Within PBEsol ΔSCF on r2SCAN+rVV10 geometries, a surface Hf atom (bonded to 6 O, and to Cl of the adsorbate; 1.9 Å below the adsorbate-free surface's top heavy atom) beside intact adsorbed HCl on OH-terminated m-HfO2(-111) (terminal OH: 2.3 nm⁻², bridging OH: 2.3 nm⁻²) (surface coverage 0.76 nm⁻²) (remark: its lab check passed, but had no case like this; its calibration, in a metal, may not carry over; at best metastable, as a reacted form is lower; less sure for a transition metal in a compound) is found to have a core-level Hf 4f7/2 binding energy (from the vacuum level of the adsorbate-free surface, calibrated to one measured line) of 21.19 eV.